Calculated properties

formula & symmetry & system & method & remark & result \\
\hline
hydroxylated α-cristobalite SiO$_{2}$(101) (single silanols, 4.9 OH/nm²) & - & band of the skeletal bend at C bonded to three C and Hf (mixed with the C-C stretch of CH3 bonded to C; 4 modes per cell) at the reacting site after the step O-H* + Hf(MeCp)2Me(OMe) → O-Hf(MeCp)2(OMe)* + CH4, A$_{cell}$ = 1.6 nm² & rev-vdW-DF2 & such values missed their lab check in r2SCAN+rVV10; the product may have lower forms & harmonic freq. (intensity-weighted avg.) 614 cm^-1 \\
diamond cubic Si & Fd-3m & Pd on Si's site next to interstitial H, charge 0, C1 symmetry, local vibrational mode: the highest of 2, mainly a stretch of Pd-H & RPBE at r²SCAN's lattice & - & harmonic frequency calculated in the 64-atom host supercell with one k-point 1565 cm^-1 \\